Calculated properties

Q: What does WC give for a neutral C-on-N antisite (C_N) in orthorhombic Nb3CN2 (space group Immm) (30-atom simulation cell, with respect to the elemental phases) (remark: doubtful: it includes the strain energy of another functional's geometry)?
A: The energy of formation is 1.4 eV.

Task: estimate the DFT-r2SCAN result for a neutral Cu vacancy defect (Vac_Cu) in cubic Sn4Cu3CaO12 (space group Im-3) (40-atom simulation cell, with respect to the elemental phases).
Answer: energy of formation 3.7 eV

Task: estimate the DFT-PBEsol result for a slab cut parallel to the (010) plane of InNb2Ti2 (thickness: approx. 11 Å, indexing: ordered cell, substitution: Sn for outermost In).
Answer: density of states within about 0.2 eV of the Fermi energy 1.170 states/eV per atom, near-EF spin polarization 3.14 % and largest on-site spin moment 0.137 Bohr magnetons

Task: estimate the DFT-HSE06 result for ScInAl6N8 (space group P3m1).
Answer: calculated largest Eg near the Fermi energy 2.625 eV and calculated energy gap between occupied and unoccupied states 2.625 eV

Q: What does DFT-r2SCAN give for a sheet of Hf2ZrTiTe8?
A: The lattice parameter a is 3.965 angstrom, the unit-cell edge length b is 13.71 angstrom and the thickness t measured between outermost atomic centres is 3.544 angstrom.

Q: What does DFT-r2SCAN give for hexagonal ZnPtSr (space group P-6m2)?
A: The lattice parameter a is 4.337 angstrom and the c-axis length is 4.357 angstrom.

Q: What does vdW-DF2 give for tetragonal Al3CuPt2 (space group P-4m2)?
A: The density of states within about 0.4 eV of the Fermi energy is 0.415 states/eV per atom.

Q: What does HSE06+D3 give for a nanosheet of monoclinic BaSbSe2F (space group P2_1/c) (number of layers: 2)?
A: The calculated energy gap is 2.0 eV.

Task: estimate the rVV10 result for orthorhombic ordered TlOCl0.5Br0.5 (space group Pmm2).
Answer: formation energy -0.8 eV atom⁻¹

Measurements on undoped AgAlO2 (β, cristobalite type) find a band gap of 2.83 eV.
Q: What does AM05 give for a neutral native O interstitial (O_i) in tetragonal silver aluminum oxide (AgAlO2) (space group I-42d) (cell size N_atoms = 32)?
A: The calculated largest Eg near the Fermi energy is 0.759 eV and the calculated energy gap between occupied and unoccupied states is 0.178 eV.

Task: estimate the DD-r2SCANH result for F on the O site (F_O) (next to 3 Lu) in hexagonal ScLuLa2O6 (space group P-6m2) (1 of 24 replaced) (remark: doubtful: the cell, or its vacuum, may be too small for this result).
Answer: calculated largest Eg near the Fermi energy 3.031 eV and calculated energy gap between occupied and unoccupied states 2.213 eV

Task: estimate the r2SCAN+SOC result for tetragonal Al3PtRu2 (space group P4/mmm) (remark: doubtful: it includes the strain energy of another functional's geometry).
Answer: formation energy -0.9 eV atom⁻¹